DFT results

Q: What does r2SCAN with spin–orbit coupling give for CsSrAlSe3 (Cmcm)?
A: The hole-band spin splitting is 0.00 meV, the linear spin-splitting coefficient for holes is 0.00 eV Å, the spin splitting of the conduction band is 0.00 meV and the spin-splitting strength α in the conduction band is 0.00 eV Å.

Task: estimate the r2SCAN with spin–orbit coupling result for Rb₃KMg₂H₈ (P-3m1).
Answer: hole-band spin splitting 0.00 meV, linear spin-splitting coefficient for holes 0.00 eV Å, spin splitting of the conduction band 0.00 meV and spin-splitting strength α in the conduction band 0.00 eV Å

Task: estimate the DFT-HSE06 result for ScCrO₂Cl₂ (Pmm2).
Answer: calculated smallest valence-to-conduction band separation at the same k-point 3.74 eV

Q: What does DFT-r2SCAN give for CePtGe (Pmmn)?
A: The DOS(E_F) (with SOC) is 0.83 per eV per atom.